Computed values

Task: estimate the r²SCAN result for ZrTiSe3 in C2/m.
Answer: enthalpy of formation -1.41 eV atom⁻¹

Q: What does r²SCAN give for LaSc2 in R-3m?
A: The enthalpy of formation is 0.08 eV atom⁻¹.